Computed values

gas-phase negative ion formation via e⁻ + LaF2 → LaF⁻ + F by CCSD(T)//ωB97X-D3(BJ) (remark: not checked against measurements) -> thermochemical threshold energy at 0 K 5.75 eV
CH3CH2C(O)CHCHCHCH adsorbed on Ru(0001) by RPBE//rev-vdW-DF2 (remark: the same calculation in rev-vdW-DF2 missed its lab check) -> formation energy (against CH4(g), H2O(g) and H2(g)) 7.90 eV
wurtzite AlN with Zn on 12.5% of the cation sites and Ti on 12.5% of the cation sites, stress-free, one quasi-random Al36Zn6Ti6N48 cell by HSE06 (remark: this method missed its lab check) -> computed band gap (counting any defect levels) 2.5 eV
aqueous GeH2(OH)-SiH3 + HF reaction (Ge–Si cleavage, SiGe cluster model), 3 more waters included explicitly, 1 mol dm⁻³ etchant, proceeds directly with no adduct by ωB97M-V/SMD//B3LYP-D4 (remark: this method missed its lab check; the change with temperature is unreliable; ωB97M-V's barriers for Ge and SiGe are far above those from measured etch rates) -> Gibbs energy barrier at 80 °C (largest rise from the reactants or any minimum reached first) 158.7 kJ/mol, log10 of the Eyring rate per bond in s⁻¹ (80 °C, 1 mol/L of etchant) -10.6
sphalerite-type Zn0.67Mg0.33O with Y occupying 8.33% of the cation sublattice and compensating vacancies occupying 4.17% of it, zero external stress, random alloy modelled by one Zn26Mg16Y4O48 SQS by PBEsol (remark: not checked against measurements) -> lattice constant a 4.584 Å
amorphous phase of In-Ga-Zn-O with 2:1:3 cation stoichiometry, In atom (neighbours O at 2.09, 2.10, 2.12, 2.19, 2.30 and 2.30 Å; nearest metal Zn at 3.03 Å; 2.33 Å from the defect) at interstitial H (charge +1; as a hydroxyl; nearest metals In at 2.3 Å, Zn at 2.5 Å, In at 2.6 Å, Zn at 3.0 Å and In at 3.1 Å) by r²SCAN (remark: not checked against measurements; a learned potential made the glass; without the cell's charged background, about 0.2 eV higher per unit of positive charge; with the core hole its sign may differ) -> initial-state In 1s binding-energy shift (relative to its element's mean in the defect-free film) -0.56 eV, initial-state In 1s binding-energy shift (relative to the same atom without the defect) 0.38 eV
AbA/BcB/AbA/BaB/AbA-stacked 5-layer MoS2, site order: bottom to top, uppercase = anion by rev-vdW-DF2 (remark: not checked against measurements) -> mean electrostatic potential at layer 2's atoms minus layer 1's (from the bottom) -51.3 mV, mean electrostatic potential at layer 3's atoms minus layer 2's (from the bottom) 60.1 mV, mean electrostatic potential at layer 4's atoms minus layer 3's (from the bottom) -0.4 mV, mean electrostatic potential at layer 5's atoms minus layer 4's (from the bottom) -8.7 mV
amorphous SiO2 with 4.1 Si-CH3 per nm², C atom (in a molecule with no bond to the surface; bonded to H and 2 N; C-N 1.32 to 1.36 Å) of intact adsorbed 1,2,4-triazole, coverage 0.69 per nm² by r²SCAN+rVV10 (remark: one small patch, and a learned potential made the glass) -> bond length C-H 1.08 Å, height above the adsorbate-free surface's top heavy atom -2.2 Å
hydroxylated m-ZrO2(-111) with 4.5 bridging OH/nm², reaction BuPO3H2 → O2P(OH)Bu* + H* (by O-H scission; BuPO3H2 = butylphosphonic acid), in-plane cell area 1.33 nm² by r²SCAN+rVV10 (remark: this method missed its lab check on barriers; a lower path may exist) -> transition-state energy (relative to the separated reactants) -2.47 eV
the gas-phase dissociative electron attachment e⁻ + GeMe2(OH)2 → GeMe(OH)2⁻ + CH3 by ωB97M-V//ωB97X-D3(BJ) (remark: not checked against measurements) -> thermochemical threshold energy at 0 K 1.53 eV
amorphous phase of In-Ga-Zn-O with 10:1:1 cation stoichiometry, interstitial H (charge -1) by r²SCAN (remark: not checked against measurements; a learned potential made the glass; without the cell's charged background, about 0.2 eV higher per unit of positive charge; with the core hole its sign may differ; some sites include a lasting rearrangement of the glass; most sites probably have a lower form) -> initial-state O 1s binding-energy shift (averaged over the O within 4 Å of the defect, relative to the same atoms without it, mean over 15 sites) -0.08 eV, initial-state O 1s binding-energy shift (averaged over the O within 4 Å of the defect, relative to the same atoms without it, lowest of 15 sites) -0.25 eV, initial-state O 1s binding-energy shift (averaged over the O within 4 Å of the defect, relative to the same atoms without it, highest of 15 sites) 0.09 eV
gaseous NbF5(OH2), name: aquapentafluoroniobium by ωB97M-V//ωB97X-D3(BJ) -> change in the cation's energy on relaxing from the neutral's geometry (the cation is rearranged) -2.20 eV, change in the anion's energy on relaxing from the neutral's geometry -0.94 eV
wz-AlN with a cation-site Dy concentration of 8.33%, zero external stress, random alloy modelled by one Al44Dy4N48 SQS by r²SCAN+rVV10 -> mean Born effective charge of Al (perpendicular to c) 2.56 e, mean Born effective charge of Al (along c) 2.71 e, mean Born effective charge of Dy (perpendicular to c) 3.08 e, mean Born effective charge of Dy (along c) 3.28 e, mean Born effective charge of N (perpendicular to c) -2.60 e, mean Born effective charge of N (along c) -2.76 e
Cu(111) (clean surface), acetylacetone (enol) adsorbed, in-plane cell area 0.88 nm² by transition-state theory on optB88-vdW//r²SCAN+rVV10 (remark: not checked against measurements) -> Arrhenius activation energy of molecular desorption (250 °C) 0.60 eV, log10 of the rate constant of molecular desorption in s⁻¹ (150 °C) 9.3, log10 of the rate constant of molecular desorption in s⁻¹ (250 °C) 10.7, log10 of the rate constant of molecular desorption in s⁻¹ (350 °C) 11.6, log10 of the rate constant of molecular desorption in s⁻¹ (450 °C) 12.2
gas-phase dissociative electron attachment e⁻ + AlH3(NCMe) → AlH2(NCMe) + H⁻, NCMe: acetonitrile by ωB97M-V//ωB97X-D3(BJ) (remark: not checked against measurements) -> thermochemical threshold energy at 0 K 2.65 eV
amorphous phase of In-Ga-Zn-O with 2:1:2 cation stoichiometry, O atom (bonded to 2 In and 2 Ga at 1.95 to 2.31 Å), defect-free quenched configuration #1 by HSE06 on r²SCAN geometries (remark: such values missed their lab check; a learned potential made the glass; the sign means little, as η is near 1) -> quadrupole coupling C_Q of ¹⁷O 1.95 MHz
bare TiN(100), reaction MoOF4 → MoOF3* + F* at a full inhibitor layer of bis(dimethylamino)dimethylsilane (bound by SiMe2(NMe2)2 → SiC4H12N* + C2H6N*; 1.1 per nm²), 1.78 nm² cell by r²SCAN+rVV10 (remark: not checked against measurements; its electronic state is in doubt) -> transition-state energy (relative to the separated reactants) -3.75 eV, activation barrier (from the adsorbed state) 1.24 eV, shift of the transition-state energy by the inhibitor (inhibited less uninhibited surface, each at its best site) 0.30 eV, reaction energy (from the separated reactants to the adsorbed products) -4.84 eV
amorphous indium gallium oxide (In:Ga = 1:5 in atomic ratio) with interstitial oxygen, site hosting a peroxo group at defect charge 0, one O having Ga and In neighbors at 1.89 and 2.19 Å respectively, its partner two Ga at 1.92 and 1.99 Å by r²SCAN (remark: a learned potential made the glass; not checked against measurements, and a related check on crystals missed; a single hole may be bound too weakly; one site in one model; a lower form of another sort isn't counted) -> transition level below conduction band (0/-1) 1.06 eV, transition level below conduction band (-1/-2) 1.63 eV, transition level above valence band (0/-1) 0.96 eV, transition level above valence band (-1/-2) 0.39 eV
diamond cubic Si, substitutional Ni (Ni_Si), charge -1, spin 1/2, about Cs symmetry, nucleus: Si with 1 Ni at 2.27 Å and 3 Si at 2.35 to 2.39 Å, 2.27 Å from the atom with the most spin, mean of 2 alike by HSE06 (remark: not the lowest state that a search found; the ground state is unsure) -> net spin on the atom (in its Voronoi cell) 0.090 electrons, net s spin on the atom (in its PAW sphere) 0.011 electrons, net p spin on the atom (in its PAW sphere) 0.025 electrons
third intermediate in the aqueous cleavage of the Si-N bond of Si(NH2)3-N(SiH3)2 (a cluster model of silicon nitride) by water (helped by H2PO4⁻), 3 further explicit waters, etchant at 1 mol/L, associative path; at this point: adduct by B3LYP-D4/C-PCM -> Si-N distance (bond to the leaving group) 2.136 Å, Si-O distance (new bond) 1.663 Å, angle between the new bond and the bond to the leaving group 84 degrees
monoclinic HfO2 (space group P21/c), Re on Hf's site, in its lowest form at each charge by HSE06 (remark: not checked against measurements) -> relaxation volume (charge +1, Fermi level at the valence band top) -5.4 Å³, relaxation volume (charge +1, Fermi level at the conduction band bottom) -5.4 Å³
reaction Hf(N(CH3)2)(NH2)* + H* → Hf(NH2)* + HN(CH3)2* on Hf/N-terminated HfN(100) by harmonic transition-state theory on RPBE//rev-vdW-DF2 (remark: the program warned about an electronic state; the saddle is only one stage's, and another may be higher; DFT didn't follow the whole path) -> log10 of the forward rate constant in s⁻¹ (200 °C, per site at unit coverages) -14.0, log10 of the forward rate constant in s⁻¹ (300 °C, per site at unit coverages) -9.2, log10 of the forward rate constant in s⁻¹ (400 °C, per site at unit coverages) -5.9, log10 of the backward rate constant in s⁻¹ (300 °C, per site at unit coverages) 6.7
charge-compensated Al/Gd co-doped polar orthorhombic Hf0.5Zr0.5O2 (Pca2_1) with Al on 6.25% and Gd on 6.25% of cation sites and vacancies on 3.12% of O sites, zero stress, single Hf14Zr14Al2Gd2O62 SQS, single domain, axis 1 ∥ long axis, axis 3 ∥ P (fluorite reference) by PBEsol (remark: not checked against measurements; functionals disagree widely) -> piezoelectric constant e33 -1.97 C/m²
adsorbed cyclo-BBB on the (110) surface of molybdenum by r²SCAN+rVV10//rev-vdW-DF2 (remark: the same calculation in rev-vdW-DF2 missed its lab check) -> formation energy (against BH3(g) and H2(g)) -3.12 eV
clean RuAl(110), Al atom (in AlCl2; bonded to 2 Cl, and to 2 Ru of the surface) of reacted AlCl3 (split into AlCl2 (on Ru) and Cl (on Al and Ru)), at a coverage of 1.00/nm² by PBEsol ΔSCF on r²SCAN+rVV10 geometries (remark: its lab check passed, but had no case like this; its calibration, in a metal, may not carry over; other products may be lower) -> core-level Al 2p3/2 binding energy (from the Fermi level, calibrated to one measured line) 73.29 eV
gaseous TaHCl⁻, triplet, anion of: chlorohydridotantalum by B2GP-PLYP-D3(BJ)//ωB97X-D3(BJ) (remark: the singlet is spin-contaminated, so the true gap is probably about twice this; a ground state's spin is unsure) -> electronic energy of the singlet relative to the triplet 0.25 eV
amorphous InGaZnO4 cooled from the melt at 270 K/ps, O atom (bonded to 1 In and 3 Zn; 2.90 Å from the defect) at interstitial H (charge -1; as H on metal; nearest metals Zn at 1.7 Å, In at 1.9 Å, Zn at 2.6 Å, Ga at 2.8 Å and Ga at 3.0 Å) by r²SCAN (remark: such values missed their lab check; a learned potential made the glass; usually not the lowest form at this charge) -> quadrupole coupling C_Q of ¹⁷O -2.32 MHz, field-gradient asymmetry η 0.84
unimolecular decomposition of SiFClBrI(g) to SiClBrI(g) and F(g) by PBE0-D3(BJ)//ωB97X-D3(BJ) (remark: not checked against measurements) -> bond dissociation energy at 0 K 6.10 eV
amorphous phase of In-Ga-Zn-O with 4:2:3 cation stoichiometry, Zn atom (bonded to 4 O at 1.92 to 2.10 Å), defect-free quenched configuration #2 by r²SCAN (remark: such values missed their lab check; a learned potential made the glass) -> quadrupole coupling C_Q of ⁶⁷Zn 27.6 MHz, field-gradient asymmetry η 0.65
amorphous phase of In-Ga-Zn-O with 5:1:3 cation stoichiometry, Zn atom (bonded to 4 O at 1.93 to 2.00 Å), defect-free quenched configuration #1 by LAK on r²SCAN geometries (remark: such values missed their lab check; a learned potential made the glass) -> quadrupole coupling C_Q of ⁶⁷Zn -16.7 MHz
W(110) (clean surface), reaction MoOCl4 → MoOCl3* + Cl* at a full inhibitor layer of bis(dimethylamino)dimethylsilane (bound by SiMe2(NMe2)2 → SiC4H12N* + C2H6N*; 1.3 per nm²), in-plane cell area 1.48 nm² by rev-vdW-DF2//r²SCAN+rVV10 (remark: not checked against measurements; from a constrained structure, not a true saddle) -> transition-state energy (relative to the separated reactants) -3.95 eV
TiN(100) (bare) versus OH-terminated a-SiO2 at 4.1 per nm², initial uptake of bis(tert-butylimido)bis(dimethylamido)molybdenum after the inhibitor acetylacetone (enol) (100 Pa; a layer with a one-molecule gap in each cell wherever it stays), p_precursor = 10 Pa by transition-state theory on rev-vdW-DF2//r²SCAN+rVV10 (no better than guessing on published processes) (remark: this method missed its lab check on sticking probabilities; first steps on ideal surfaces, not a film's selectivity; one patch of a glass that a learned potential made; the slab has a lower form; this approach missed its lab check on selectivity; uptake on SiO2 may be too high; uptake on TiN(100) is rough) -> log10 of the uptake rate on TiN(100) over that on SiO2 (150 °C) -34.7, log10 of the uptake rate on TiN(100) over that on SiO2 (250 °C) -30.2, log10 of the uptake rate on TiN(100) over that on SiO2 (350 °C) -27.2